{"formula": "tetragonal TiPtAu", "sg": "I4mm, no. 107", "case": "(110) face, 9.4 Å thick layer", "xc": "DFT-LDA", "remark": "doubtful: it includes the strain energy of another functional's geometry", "γ_surf [J/m2]": 2.0}
{"formula": "monoclinic Fe₄B₃", "sg": "C2/c, no. 15", "case": "(001) face, 3.7 Å thick layer", "xc": "SevenNet-l3i5 (machine-learned potential)", "γ_surf [J/m2]": 3.2}
{"formula": "La3RhAl3Sn2", "sg": "P-62m", "case": "(10-10) surface, 19.3 Å film", "xc": "rev-vdW-DF2", "remark": "doubtful: it includes the strain energy of another functional's geometry", "γ_surf [J/m2]": 0.9}
{"formula": "rhombohedral GeSi₆C", "sg": "R3m, no. 160", "case": "(112̄0) face, 3.7 Å thick layer", "xc": "BLYP", "remark": "doubtful: it includes the strain energy of another functional's geometry", "γ_surf [J/m2]": 0.7}
{"formula": "La3Sb", "sg": "Pm-3m", "case": "(111) surface, 8.5 Å film", "xc": "DFT (PBEsol)", "γ_surf [J/m2]": 0.9}
{"formula": "Heusler ZrNi₂Ga", "case": "(110) face, 10.7 Å thick layer", "xc": "DFT (PBEsol)", "γ_surf [J/m2]": 1.8}
{"formula": "tetragonal CrIr₅", "sg": "P4/mmm, no. 123", "case": "(110) face, 7.6 Å thick layer", "xc": "DFT (PBEsol)", "γ_surf [J/m2]": 3.4}
{"formula": "MgCu2In", "sg": "Fm-3m", "case": "(110) surface, 11.1 Å film", "xc": "r2SCAN meta-GGA", "γ_surf [J/m2]": 1.0}
{"formula": "tetragonal CaIrGa₃", "sg": "I4mm, no. 107", "case": "(100) face, 4.2 Å thick layer", "xc": "DFT (PBEsol)", "γ_surf [J/m2]": 1.1}
{"formula": "tetragonal Ni₄Cu", "sg": "I4/m, no. 87", "case": "(110) face, 7.8 Å thick layer", "xc": "vdW-DF-cx", "remark": "doubtful: it includes the strain energy of another functional's geometry", "γ_surf [J/m2]": 3.3}
{"formula": "La2CoMnO6", "sg": "R-3", "case": "(11-20) surface, 10.9 Å film", "xc": "SevenNet-0 (machine-learned potential)", "γ_surf [J/m2]": 0.8}
{"formula": "Y5Ru4Ni", "sg": "P4/mmm", "case": "(101) surface, 6.6 Å film", "xc": "DFT (PBEsol)", "γ_surf [J/m2]": 2.0}